DFT results

r2SCAN-D4//ωB97X-D3(BJ) predicts that gaseous CuCl(NMe3) (name: chloro(trimethylamine)copper) (remark: not checked against measurements; the ion is at best metastable) has a VDE of the anion of 0.91 eV.